First-principles data

| crystal | case | theory | remark | result |
|---|---|---|---|---|
| a-GaZnO (Ga:Zn = 2:1) | Ga atom (bonded to 4 O; 3.62 Å from the defect) at an O vacancy (charge +2; the missing O was bonded to 2 Ga and 1 Zn; nearest metals Zn at 1.7 Å, Ga at 2.2 Å, Ga at 2.6 Å, Ga at 3.1 Å and Zn at 3.1 Å) | r2SCAN | such values missed their lab check; a learned potential made the glass; includes a lasting rearrangement of the glass | ⁷¹Ga quadrupolar coupling constant C_Q -23.3 MHz; η$_Q$ 0.02 |
| amorphous In-Ga-Zn oxide (In:Ga:Zn = 1:4:1) | Ga atom (bonded to 4 O at 1.80 to 1.98 Å), defect-free, quenched sample 6 | r2SCAN with semicore states | such values missed their lab check; a learned potential made the glass | ⁷¹Ga quadrupolar coupling constant C_Q 30.4 MHz |